Calculated properties

When BaAg5 [F-43m] is calculated with HSE (remark: without LO-TO splitting), the highest zone-center phonon frequency is 179 cm-1. We ran GGA-PBEsol on KNa2YCl6 [R3] and found that its volume is 28 Å³/atom. When SnO2 (rutile, P42/mnm) is measured, the band gap is 3.7 eV. When SnO2 [P21] is calculated with HSE (remark: doubtful: this method may have relaxed the cell to another structure than the given one), the computed band gap is 4.0 eV. We ran GGA-PBEsol on MgLa3Y2 [P4/mmm] (under uniaxial strain of +1.5% in the [110] direction, other dimensions fixed) and found that its density of states within about 0.2 eV of the Fermi level is 1.440 states/eV per atom, its energy relative to the unstrained cell is 1.208 meV/atom and its uniaxial stress, positive in tension is 0.771 GPa. We ran HSE on Ti2PdNiZn2In2 [P-4m2] and found that its bulk modulus is 129 GPa. When Sc2RhZn [P4/mmm] is calculated with r²SCAN, the formation energy is -0.7 eV/atom. We ran HSE06+BSE on YSF [Pnma] (-3% isotropic strain within the (001) plane) and found that its binding energy of the lowest direct exciton is 0.706 eV, its energy of the lowest bright exciton is 3.775 eV and its refractive index at 589 nm with excitons is 2.361. When SbGa3N3As [P3m1] is calculated with LDA, the density of states within about 0.2 eV of the Fermi level is 0.243 states/eV per atom. When Fe2Cu3 [I4/mmm] is calculated with EAM (force field), the lowest optical phonon at the zone centre (negative if imaginary) is 92.51 cm⁻¹. When TlGa2AlAs4 [I-42m] is calculated with HSE, the mean electron effective mass is 0.05 m_e. When LaScNb2O8 [I-4] is calculated with GGA-PBEsol, the static dielectric constant is 34. We ran SCAN on HfNbO4 [I-4m2] (at 16 GPa) and found that its volume is 12 Å³/atom.